DFT results

According to PBEsol at r2SCAN's lattice, a complex of substitutional nitrogen and substitutional boron in diamond (C) (charge -1, Cs symmetry) has a mean distance from N to 2 C neighbours (for the defect's N) of 1.452 Å and a bond length B-N (at the defect) of 1.519 Å.